DFT results

beta-H2CdO2, neutral native H interstitial, (0001) biaxial strain ε = +1% (indexed on the ordered crystal's axes), 45 atoms per cell, elemental reference states by PBE+D3(BJ) -> defect formation energy 0.69 eV
γ-molybdenum monocarbide, (11-20)-oriented surface, thickness t = 5.8 Å by PBE -> density of states N(E) averaged over approximately E_F ± 0.2 eV 0.565 states/eV per atom
GeBi2Te4 (R-3m), sheet, 1 layer by PW91 -> calculated VBM–CBM gap 0.86 eV; vs observed: bulk GeBi2Te4 (R-3m): band gap 0.18 eV
BiSbV2O8 (No. 89) by PBEsol -> density 6.430 g/cc, mean NN distance 1.851 Å, lattice parameter a 5.497 Å, c-axis length 4.791 Å, average distance from Bi to its 8 nearest neighbors 2.426 Å, average distance from Sb to its 8 nearest neighbors 2.377 Å